First-principles data

GFN1-xTB (tight binding) run on AlInGa4N6 (Cm) finished: Hill shear modulus = 45.58 GPa, Hill Young's modulus EH = 117.9 GPa, highest Γ-point phonon frequency of the simulation cell = 491.1 cm⁻¹
PET-OMat-S (machine-learned potential) run on monoclinic Ge2Se3S (C2) finished: ΔEf = -0.3 eV/atom
PBEsol run on delafossite AuAlO2 (R-3m) finished: lowest optical phonon frequency at Γ (imaginary shown as negative) = 119.9 cm⁻¹
HSEsol run on orthorhombic GeSiO4 (Pmmm), Fe_Ge center (site 1 of 2), Fe doping level: 25% finished: calculated largest eigenvalue gap in the neighborhood of the Fermi level = 1.786 eV, calculated energy separation between the highest filled and lowest empty states = 1.786 eV, total magnetic moment per cell = 2 μ_B, highest spin moment of any atom = 1.811 μ_B
WC run on rhombohedral GaAlO3 (R-3), (0001) facet, 13.4 Å thin film (remark: doubtful: it includes the strain energy of another functional's geometry) finished: specific surface energy = 1.5 J/m²
GFN1-xTB (tight binding) run on monoclinic Ga3AlP2As2 (Pm) finished: volume per atom = 23 Å^3/atom
SevenNet-0 (machine-learned potential) run on hexagonal HfNbN2 (P-6m2), O_N center, sublattice concentration 1/18 finished: energy of substitution = -0.7 eV
LDA run on rhombohedral PbCdTe2 (R-3m), Cd_Te⁰ center, 28 atoms per supercell, pure elements as reference finished: E_form = 1.6 eV
RPBE run on zinc-blende ZnTe, (110) facet, 4.3 Å thin film finished: calculated minimum direct band gap = 2.651 eV; vs lab value: bulk ZnTe (cubic, F-43m): band gap = 2.26 eV (300 K)
PBEsol run on hcp Zr, (10-10) facet, 11.0 Å thin film finished: average nearest-neighbor distance = 3.102 angstrom, slab thickness between the outermost nuclei = 8.948 angstrom, smallest interatomic separation = 3.075 angstrom
PBE run on monoclinic Si5C4Ge (Cm), P_Si center (next to 3 C), sublattice concentration 1/15 finished: density of states N(E) averaged over approximately EF ± 0.4 eV = 0.103 states/eV per atom
LDA run on orthorhombic CoFe2 (Cmmm), (010) facet, 11.8 Å thin film finished: average nearest-neighbor distance = 2.372 angstrom, slab thickness between the outermost nuclei = 9.801 angstrom, smallest interatomic separation = 2.326 angstrom
PBE run on orthorhombic WMo4 (Fmmm), (010) facet, 8.9 Å thin film finished: density of states N(E) averaged over approximately EF ± 0.2 eV = 0.896 states/eV per atom
LDA run on rhombohedral ScInO3 (R-3) finished: calculated minimum direct band gap = 3.596 eV
PET-OMat-S (machine-learned potential) run on tetragonal MgTa2O6 (P4_2/mnm), Hf_Ta center, sublattice concentration 1/8 finished: energy of substitution = 0.2 eV
PW91 run on orthorhombic BaSrHf2O6 (Imm2) finished: effective mass of electrons = 0.61 m_e
MACE-MPA-0 (machine-learned potential) run on trigonal PtCu5 (P-3m1) finished: ΔEf = 0.0 eV/atom
r2SCAN run on orthorhombic Mg2CdZnO4 (Pmm2) finished: density = 5.768 g/cm³, average nearest-neighbor distance = 2.124 angstrom, lattice parameter a = 3.068 angstrom, b-axis lattice constant = 4.378 angstrom, c = 6.225 angstrom, Mg–neighbour distance averaged over the 6 closest atoms = 2.141 angstrom
r²SCAN+SOC run on C15 ZrV2, Hf_Zr center, Hf doping level: 12.5% finished: density of states N(E) averaged over approximately EF ± 0.4 eV = 1.789 states/eV per atom
PBEsol run on hexagonal InBi (P6_3/mmc), (10-10) facet, 3.6 Å thin film (remark: doubtful) finished: density of states N(E) averaged over approximately EF ± 0.2 eV = 0.505 states/eV per atom
PET-OMat-S (machine-learned potential) run on B11 TiAg (P4/nmm), (110) surface, 4.1 Å film finished: specific surface energy = 1.4 J/m²
PBE run on tetragonal HfO2 (remark: doubtful: it includes the strain energy of another functional's geometry) finished: ΔEf = -3.5 eV/atom; vs lab value: HfO2 (monoclinic, P21/c): formation enthalpy = -1144.7 kJ/mol (298 K)
PBEsol run on rhombohedral In2Ga3As5 (R3m), (11-20) facet, 6.2 Å thin film finished: electron affinity (EA) = 4.7 eV
LDA run on white tin (Sn), (110) facet, 8.2 Å thin film (remark: doubtful: it includes the strain energy of another functional's geometry) finished: specific surface energy = 0.7 J/m²; vs lab value: Sn (I41/amd): mean surface energy = 0.69 J/m²